Calculated properties

F/Si(100)-(2×1) (1 ML, one F per dimer atom), Mo atom (bonded to 2 O and 2 Cl) of intact adsorbed MoO2Cl2, at a coverage of 0.85/nm² | HSE06 ΔSCF on r²SCAN+rVV10 geometries (remark: its lab check passed, but had no case like this; its calibration, in a metal, may not carry over; a bond of the surface opens; less sure, as electrons probably drifted into a level that the hole pulls down; less sure for a transition metal in a compound) | Mo 3d5/2 binding energy (referenced to the vacuum level of the adsorbate-free surface, calibrated to one measured line) 237.79 eV
Mo(110) with one threefold-site O atom per two top-layer Mo atoms (2×1 periodicity), surface Mo atom (bonded to 2 O and 10 Mo, and to S of the adsorbate; 1.1 Å below the adsorbate-free surface's top heavy atom) beside reacted HexSH (split into C6H13S (on Mo) and H (on Mo)), at a coverage of 0.89/nm² | PBEsol ΔSCF on r²SCAN+rVV10 geometries (remark: its lab check passed, but had no case like this; other products may be lower) | BE(Mo 3d5/2) relative to the Fermi edge with single-line experimental calibration 228.28 eV | ΔEB(Mo 3d5/2) relative to the substrate line 0.39 eV
bare Ge(100), with buckled dimers (p(2×2)), Mo atom (bonded to 2 O and 2 Cl, and to Ge of the surface) of intact adsorbed MoO2Cl2, coverage 0.78 per nm² | PBEsol ΔSCF on r²SCAN+rVV10 geometries (remark: its lab check passed, but had no case like this; its calibration, in a metal, may not carry over; less sure, as electrons probably drifted into a level that the hole pulls down; less sure for a transition metal in a compound) | Mo 3d5/2 binding energy (referenced to the vacuum level of the adsorbate-free surface, calibrated to one measured line) 235.03 eV
β-Si3N4(0001) surface with 6.0 NH2 and 6.0 NH groups per nm², Mo atom (in C5MoO5; bonded to 5 C, and to N of the surface) of the adsorbed product of the step Mo(CO)6 → Mo(CO)5* + CO, at a coverage of 0.67/nm² | HSE06 ΔSCF on r²SCAN+rVV10 geometries (remark: its lab check passed, but had no case like this; its calibration, in a metal, may not carry over; the product may have lower forms; less sure for a transition metal in a compound) | Mo 3d5/2 binding energy (referenced to the vacuum level of the adsorbate-free surface, calibrated to one measured line) 232.43 eV